Ag2CdSiSe2Te2 (Fmm2) by DFT (LDA) → density of electronic states g(E) within roughly 0.2 eV on either side of the Fermi level 0.057 states/eV per atom
Sc2Pd2Ge (C2/c), (110) slab, 9.5 Å slab by SG4 → density of electronic states g(E) within roughly 0.2 eV on either side of the Fermi level 0.689 states/eV per atom